Simulation summary

Mg2In9Bi (P4/mmm)
functional: r2SCAN
interband ε2 at 0.5 eV: 228
interband ε2 at 0.75 eV: 113
interband ε2 at 1 eV: 85
interband ε2 at 1.25 eV: 60
interband ε2 at 1.5 eV: 38
interband ε2 at 2 eV: 18

skutterudite LaRu4As12
functional: r2SCAN
interband ε2 at 3 eV: 22
interband ε2 at 5 eV: 15

LiRhP (P4/nmm)
functional: r2SCAN
interband ε2 at 0.5 eV: 21
interband ε2 at 0.75 eV: 22
interband ε2 at 1 eV: 14
interband ε2 at 1.25 eV: 8.5
interband ε2 at 1.5 eV: 5.5
interband ε2 at 2 eV: 7.0

Ni2IrSi (Fmmm)
functional: r2SCAN
interband ε2 at 0.5 eV: 61
interband ε2 at 0.75 eV: 49
interband ε2 at 1 eV: 47
interband ε2 at 1.25 eV: 39
interband ε2 at 1.5 eV: 33
interband ε2 at 2 eV: 26

Au4InSb (P2/c)
functional: r2SCAN
interband ε2 at 3 eV: 8.8
interband ε2 at 5 eV: 4.9

Hf2CAs (P6_3/mmc)
functional: r2SCAN
interband ε2 at 3 eV: 13
interband ε2 at 5 eV: 9.5

NpBeP (P6_3/mmc)
functional: r2SCAN
interband ε2 at 3 eV: 9.5
interband ε2 at 5 eV: 10

NbNiIrAl (I-4m2)
functional: r2SCAN
interband ε2 at 0.5 eV: 16
interband ε2 at 0.75 eV: 18
interband ε2 at 1 eV: 26
interband ε2 at 1.25 eV: 33
interband ε2 at 1.5 eV: 32
interband ε2 at 2 eV: 29

Hf2Pd5Pt5 (C2/m)
functional: r2SCAN
interband ε2 at 0.5 eV: 72
interband ε2 at 0.75 eV: 52
interband ε2 at 1 eV: 46
interband ε2 at 1.25 eV: 36
interband ε2 at 1.5 eV: 32
interband ε2 at 2 eV: 24

MgZr2Ir5B2 (P4/mbm)
functional: r2SCAN
interband ε2 at 3 eV: 17
interband ε2 at 5 eV: 12

V4MoSn (P4/mmm)
functional: r2SCAN
interband ε2 at 3 eV: 21
interband ε2 at 5 eV: 12

Ca2RhIrGe2 (Ibam)
functional: r2SCAN
interband ε2 at 0.5 eV: 14
interband ε2 at 0.75 eV: 11
interband ε2 at 1 eV: 17
interband ε2 at 1.25 eV: 21
interband ε2 at 1.5 eV: 17
interband ε2 at 2 eV: 16

CsNaAu (I4/mmm)
functional: r2SCAN
interband ε2 at 3 eV: 5.7
interband ε2 at 5 eV: 2.9

LaPd2Au2Zn (Cmmm)
functional: r2SCAN
interband ε2 at 3 eV: 10
interband ε2 at 5 eV: 6.5

YCr2O6 (P-31m)
functional: r2SCAN+U
interband ε2 at 3 eV: 1.5
interband ε2 at 5 eV: 5.8

GdAuIn (P-62m)
functional: r2SCAN
interband ε2 at 3 eV: 15
interband ε2 at 5 eV: 5.7